Q: What does PBE+D3(BJ) give for Pd₃P₂S₈ in P3̄m1, #164 (-0.5% (0001) biaxial strain)?
A: The (0001) out-of-plane strain is 0.376 %.

Q: What does DFT-LDA give for Nb₂CN in R3̄m, #166 (+2.4% (0001) biaxial strain)?
A: The (0001) out-of-plane strain is -2.244 %.

Q: What does DFT (PBEsol) give for Ti₅C₂N₃ in R3̄m, #166 (-3% (0001) biaxial strain)?
A: The (0001) out-of-plane strain is 1.812 %.

Task: estimate the r2SCAN+rVV10 result for hexagonal GeSb₄Te₇ in P3̄m1, #164 (+2.4% (0001) biaxial strain).
Answer: (0001) out-of-plane strain -2.691 %

Q: What does DFT (PBEsol) give for PbCsCl₃ in R3m, #160 (+1% (0001) biaxial strain)?
A: The (0001) out-of-plane strain is -1.492 %.

Task: estimate the r2SCAN+D3(BJ) result for CdCl₂ in R3̄m, #166 (+0.75% (0001) biaxial strain).
Answer: (0001) out-of-plane strain -0.753 %

Q: What does DFT (PBEsol) give for LaNi2Zn in P63/mmc (-2.4% biaxial strain in the (0001) plane)?
A: The (0001) out-of-plane strain is 2.322 %.

Q: What does DFT (PBE) give for ordered Mg₀.₂₅Cd₀.₁₂₅Zn₀.₆₂₅Se in R3m, #160 (-2% (0001) biaxial strain)?
A: The (0001) out-of-plane strain is 1.352 %.